Relaxed structures from a DFT study of W on Al's site in Ga3AlAs4 (P-43m)

They can include metastable forms and reference structures, such as a clean host or a free molecule. Learned potentials proposed many of the starting structures, and made any amorphous part.

A periodic cell (Al5As24Ga18W, charge +3), relaxed in DD-RSH-CAM with forces of up to 0.15 eV/Å left:
48
Lattice="-5.6712 -5.6712 5.6712 -5.6712 5.6712 5.6712 -5.6712 0 -11.3425" pbc="T T T"
As -7.043 -1.377 -9.957
Ga -8.549 0.082 -8.462
As -9.92 -1.412 -7.089
As -7.08 1.425 -7.069
Ga -8.45 -2.791 -5.725
Al -5.676 -0.002 -5.647
Ga -8.469 2.806 -5.591
As -9.943 -4.257 -4.266
As -9.92 1.39 -4.256
As -4.265 1.426 -4.251
As -7.079 -1.424 -4.242
Ga -2.899 -0.059 -2.88
Ga -11.396 -2.784 -2.792
Ga -8.488 -0.014 -2.825
Ga -11.243 2.801 -2.791
Ga -5.683 2.821 -2.83
As -7.08 -4.243 -1.422
As -9.902 -1.425 -1.416
As -4.287 -1.404 -1.404
As -12.74 1.42 -1.419
As -7.092 1.414 -1.415
As -9.923 4.279 -1.394
Ga -8.51 -2.863 -0.002
Al -11.31 -0.001 -0.012
Al -5.708 -0.004 0.009
Ga -8.505 2.818 -0.001
As -12.729 -1.4 1.404
As -7.115 -1.429 1.416
As -9.921 1.414 1.411
As -4.28 1.42 1.415
As -7.092 4.282 1.392
Ga -5.619 -2.785 2.788
Ga -8.528 -0.014 2.822
Ga -11.334 2.818 2.823
Ga -5.771 2.803 2.785
Ga -14.12 -0.057 2.877
As -9.938 -1.422 4.241
As -7.075 -4.262 4.271
As -7.091 1.389 4.251
As -4.307 4.299 4.287
Al -11.34 0.001 5.646
Ga -8.543 2.802 5.587
W -5.676 -5.643 5.677
Ga -8.567 -2.788 5.722
Al -5.669 0.009 5.667
As -7.092 -1.405 7.083
As -9.935 1.423 7.073
Ga -8.461 0.08 8.454

A periodic cell (Al5As24Ga18W, charge -3), relaxed in DD-RSH-CAM with forces of up to 0.23 eV/Å left:
48
Lattice="-5.6712 -5.6712 5.6712 -5.6712 5.6712 5.6712 -5.6712 0 -11.3425" pbc="T T T"
As -7.054 1.41 -7.116
Al -5.646 0.021 -5.678
Ga -8.487 2.834 -5.726
Ga -8.542 -2.845 -5.621
W -11.374 5.465 -5.62
As -9.986 -4.369 -4.362
As -7.082 -1.353 -4.267
As -9.937 1.442 -4.274
Ga -11.274 -2.877 -2.901
Ga -14.134 -0.007 -2.867
Ga -5.688 -2.784 -2.837
Ga -8.518 0.037 -2.84
Ga -2.816 0.039 -2.804
Ga -11.378 2.832 -2.82
As -7.107 -4.233 -1.418
As -15.547 -1.37 -1.445
As -9.95 -1.374 -1.416
As -4.26 -1.413 -1.405
As -12.774 1.418 -1.385
As -7.07 1.44 -1.432
As -9.922 4.266 -1.426
Ga -8.501 -2.757 -0.01
Al -11.35 0.015 0.014
Al -5.668 0.019 -0.018
Ga -8.507 2.856 -0.003
As -9.897 -4.23 1.4
As -12.748 -1.42 1.408
As -7.063 -1.369 1.405
As -9.941 1.438 1.424
As -4.251 1.429 1.383
As -7.101 4.267 1.424
As -1.528 -1.439 1.493
Ga -11.317 -2.793 2.829
Ga -14.19 0.026 2.798
Ga -8.497 0.034 2.831
Ga -5.627 2.855 2.834
Ga -5.731 -2.869 2.887
Ga -2.888 0.02 2.865
As -6.991 -4.377 4.348
As -9.924 -1.364 4.264
As -4.284 -1.431 4.282
As -7.078 1.44 4.266
Ga -8.456 -2.862 5.602
Al -11.37 0.014 5.674
Al -5.676 -0.016 5.671
Ga -8.552 2.804 5.706
As -7.056 -1.446 7.051
As -9.968 1.392 7.122

A periodic cell (Al5As24Ga18W, charge -1, net moment 2 μB), relaxed in DD-RSH-CAM:
48
Lattice="-5.6712 -5.6712 5.6712 -5.6712 5.6712 5.6712 -5.6712 0 -11.3425" pbc="T T T"
As -7.061 1.412 -7.104
Ga -8.506 -2.83 -5.663
Al -5.653 0.016 -5.679
Ga -8.496 2.833 -5.708
W -11.365 5.575 -5.643
As -9.931 -4.293 -4.304
As -7.079 -1.38 -4.27
As -9.929 1.428 -4.268
Ga -11.312 -2.849 -2.87
Ga -14.138 0.006 -2.872
Ga -5.684 -2.814 -2.842
Ga -8.51 0.019 -2.842
Ga -2.835 -0.001 -2.824
Ga -11.362 2.833 -2.835
As -7.098 -4.244 -1.421
As -15.547 -1.368 -1.447
As -9.935 -1.396 -1.417
As -4.264 -1.421 -1.408
As -12.757 1.409 -1.403
As -7.079 1.429 -1.422
As -9.927 4.258 -1.423
Ga -8.505 -2.807 -0.005
Al -11.344 0.006 0.007
Al -5.671 0.011 -0.007
Ga -8.508 2.844 -0.003
As -9.911 -4.243 1.414
As -12.75 -1.425 1.408
As -7.078 -1.396 1.41
As -9.935 1.428 1.418
As -4.261 1.421 1.402
As -7.093 4.256 1.419
As -1.503 -1.415 1.477
Ga -11.329 -2.817 2.836
Ga -14.177 -0.004 2.82
Ga -8.504 0.017 2.836
Ga -5.646 2.85 2.843
Ga -5.693 -2.845 2.858
Ga -2.881 0.017 2.871
As -7.062 -4.297 4.289
As -9.931 -1.386 4.265
As -4.278 -1.415 4.279
As -7.084 1.428 4.261
Ga -8.498 -2.839 5.649
Al -11.364 0.008 5.676
Al -5.675 0.001 5.671
Ga -8.533 2.815 5.694
As -7.066 -1.421 7.06
As -9.957 1.399 7.102

A periodic cell (Al5As24Ga18W, charge -1), relaxed in DD-RSH-CAM with forces of up to 0.17 eV/Å left:
48
Lattice="-5.6712 -5.6712 5.6712 -5.6712 5.6712 5.6712 -5.6712 0 -11.3425" pbc="T T T"
As -7.078 1.418 -7.097
Ga -8.512 -2.831 -5.666
Al -5.665 0.005 -5.693
Ga -8.506 2.834 -5.694
As -9.951 -4.272 -4.279
As -7.073 -1.4 -4.269
As -9.927 1.416 -4.26
As -4.258 1.41 -4.269
Ga -11.325 -2.826 -2.843
Ga -5.678 -2.831 -2.834
Ga -8.506 0.004 -2.844
Ga -2.831 0.015 -2.834
Ga -11.357 2.835 -2.84
As -9.93 -1.393 -1.401
As -4.257 -1.417 -1.423
As -12.755 1.413 -1.407
As -7.08 1.415 -1.418
As -9.921 4.256 -1.421
Ga -8.508 -2.83 -0.004
Al -11.354 0.004 0.013
Al -5.662 0.002 -0.011
Ga -8.507 2.84 -0.003
As -12.757 -1.42 1.421
As -7.086 -1.398 1.4
As -1.409 -1.401 1.404
As -9.931 1.417 1.416
As -4.261 1.413 1.407
As -7.092 4.257 1.416
Ga -11.335 -2.832 2.831
Ga -5.689 -2.828 2.842
Ga -14.182 0.015 2.827
Ga -8.508 0.004 2.841
Ga -2.841 -0.008 2.836
Ga -5.659 2.836 2.838
As -7.07 -4.271 4.279
As -9.942 -1.398 4.265
As -4.266 -1.406 4.264
As -12.758 1.411 4.264
As -7.089 1.416 4.259
Ga -8.505 -2.829 5.662
Al -11.351 0.007 5.688
Al -5.673 0.006 5.672
Ga -8.511 2.833 5.691
W -5.673 5.658 5.67
As -7.079 -1.406 7.079
As -9.938 1.418 7.096
Ga -8.504 -0.008 8.504
As -9.938 -1.399 9.939

A periodic cell (Al5As24Ga18W, charge -2, net moment 3 μB), relaxed in DD-RSH-CAM:
48
Lattice="-5.6712 -5.6712 5.6712 -5.6712 5.6712 5.6712 -5.6712 0 -11.3425" pbc="T T T"
As -7.109 -1.377 -9.877
As -9.943 -1.434 -7.051
As -7.081 1.411 -7.103
Al -11.335 -0.005 -5.663
Al -5.668 0.024 -5.694
Ga -8.504 2.863 -5.71
Ga -8.512 -2.859 -5.631
As -12.718 -1.439 -4.274
As -7.076 -1.374 -4.263
As -9.929 1.443 -4.265
As -9.879 -4.336 -4.232
Ga -11.288 -2.87 -2.856
Ga -2.865 0.005 -2.877
Ga -5.674 -2.798 -2.823
Ga -14.13 -0.026 -2.848
Ga -8.507 0.036 -2.843
Ga -11.371 2.845 -2.824
As -7.056 -4.218 -1.366
As -9.927 -1.38 -1.411
As -4.245 -1.404 -1.404
As -15.572 -1.337 -1.412
As -12.752 1.398 -1.388
As -7.068 1.439 -1.417
As -9.921 4.258 -1.407
Ga -8.498 -2.781 0.007
Al -11.34 0.009 0.023
Al -5.658 0.022 -0.005
W -0.029 0.014 0.007
Ga -8.5 2.847 0.007
As -9.942 -4.221 1.381
As -12.749 -1.411 1.426
As -7.072 -1.369 1.419
As -9.934 1.44 1.432
As -4.245 1.415 1.41
As -7.075 4.255 1.422
Ga -11.323 -2.804 2.838
Ga -5.692 -2.85 2.851
Ga -14.132 0.008 2.884
Ga -8.492 0.039 2.854
Ga -2.866 -0.017 2.865
Ga -5.618 2.864 2.859
As -7.124 -4.296 4.206
As -9.925 -1.37 4.275
As -7.069 1.442 4.279
Ga -8.487 -2.847 5.642
Al -11.332 0.026 5.71
Ga -8.497 2.856 5.721
As -9.912 1.407 7.119

A periodic cell (Al5As24Ga18W, charge -2, net moment 5 μB), relaxed in DD-RSH-CAM:
48
Lattice="-5.6712 -5.6712 5.6712 -5.6712 5.6712 5.6712 -5.6712 0 -11.3425" pbc="T T T"
As -9.936 -1.42 -7.062
As -7.058 1.386 -7.114
As -9.899 4.229 -7.098
W -11.346 -5.65 -5.662
Al -11.335 -0.005 -5.663
Al -5.645 0.022 -5.692
Ga -8.489 2.822 -5.715
Ga -8.507 -2.827 -5.631
As -12.731 -1.42 -4.265
As -7.053 -1.366 -4.259
As -9.925 1.434 -4.258
As -9.883 -4.223 -4.21
As -12.774 4.221 -4.224
Ga -11.304 -2.83 -2.836
Ga -5.666 -2.797 -2.814
Ga -14.166 -0.045 -2.813
Ga -8.504 0.027 -2.838
Ga -2.829 0.038 -2.843
Ga -11.38 2.821 -2.818
As -7.068 -4.222 -1.371
As -9.936 -1.359 -1.389
As -4.225 -1.407 -1.405
As -12.769 1.394 -1.369
As -7.069 1.443 -1.422
As -9.92 4.254 -1.423
Ga -8.499 -2.773 0.007
Al -11.349 0.017 0.042
Al -5.653 0.017 -0.027
Ga -8.5 2.852 0.006
As -9.929 -4.221 1.389
As -12.773 -1.408 1.418
As -7.064 -1.358 1.404
As -9.929 1.443 1.435
As -4.232 1.394 1.384
As -7.076 4.251 1.435
Ga -11.333 -2.797 2.827
Ga -5.691 -2.827 2.848
Ga -2.834 -0.044 2.826
Ga -5.616 2.824 2.836
Ga -14.165 0.039 2.855
Ga -8.494 0.029 2.853
As -7.117 -4.218 4.22
As -9.946 -1.367 4.273
As -7.072 1.435 4.274
Ga -8.491 -2.825 5.645
Al -11.354 0.02 5.708
Ga -8.51 2.823 5.727
As -9.94 1.387 7.129

A periodic cell (Al5As24Ga18W, net moment 3 μB), relaxed in DD-RSH-CAM:
48
Lattice="-5.6712 -5.6712 5.6712 -5.6712 5.6712 5.6712 -5.6712 0 -11.3425" pbc="T T T"
As -7.073 1.414 -7.092
Ga -8.494 -2.832 -5.681
Al -5.66 0.009 -5.672
Ga -8.48 2.84 -5.677
As -9.928 -4.277 -4.295
As -7.084 -1.399 -4.267
As -9.931 1.438 -4.269
Ga -11.333 -2.849 -2.857
Ga -14.111 0.023 -2.898
Ga -5.679 -2.827 -2.843
Ga -8.511 0.014 -2.848
Ga -2.845 -0.001 -2.833
Ga -11.338 2.852 -2.832
As -15.501 -1.388 -1.487
As -7.093 -4.247 -1.419
As -9.927 -1.41 -1.427
As -4.275 -1.408 -1.415
As -12.743 1.419 -1.418
As -7.084 1.418 -1.421
As -9.919 4.267 -1.414
Ga -8.506 -2.82 -0.003
Al -11.333 0.004 -0.005
Al -5.682 0.007 0.003
Ga -8.508 2.834 -0.004
As -9.92 -4.246 1.414
As -12.74 -1.41 1.413
As -7.085 -1.41 1.422
As -9.929 1.417 1.417
As -4.274 1.424 1.418
As -7.099 4.266 1.41
As -1.53 -1.407 1.499
Ga -11.334 -2.828 2.838
Ga -5.677 -2.847 2.85
Ga -14.169 -0.002 2.829
Ga -8.503 0.012 2.843
Ga -5.677 2.859 2.833
Ga -2.907 0.026 2.898
As -7.078 -4.279 4.286
As -9.929 -1.401 4.264
As -4.288 -1.423 4.288
As -7.084 1.438 4.265
Ga -8.516 -2.836 5.673
Al -11.357 0.006 5.67
Al -5.674 0.011 5.672
Ga -8.54 2.833 5.671
W -5.682 5.546 5.684
As -7.058 -1.424 7.054
As -9.944 1.408 7.09
